cubic Laves phase PrNi<sub>2</sub> by r²SCAN → wavelength at the reflectance minimum 670 nm, reflectance at the dip 57 %
Zr2Ru5InB2 [P4/mbm] by r²SCAN → wavelength at the reflectance minimum 740 nm, reflectance at the dip 45 %
tetragonal In<sub>2</sub>SnBi [P4/mmm, no. 123] by r²SCAN+rVV10 → wavelength at the reflectance minimum 580 nm, reflectance at the dip 76 %
Tc3Ir [P63/mmc] by r²SCAN → wavelength at the reflectance minimum 630 nm, reflectance at the dip 57 %
monoclinic Zr<sub>2</sub>TeSe<sub>2</sub> [C2/c, no. 15] by r²SCAN → wavelength at the reflectance minimum 650 nm, reflectance at the dip 28 %
hexagonal TiNbAlC [P-6m2, no. 187] by r²SCAN → wavelength at the reflectance minimum 540 nm, reflectance at the dip 42 %
Ca4Pd3Bi8 [P-4m2] by r²SCAN+rVV10 → wavelength at the reflectance minimum 400 nm, reflectance at the dip 33 %
Zr2Te3 [C2/m] by r²SCAN+rVV10 → wavelength at the reflectance minimum 480 nm, reflectance at the dip 27 %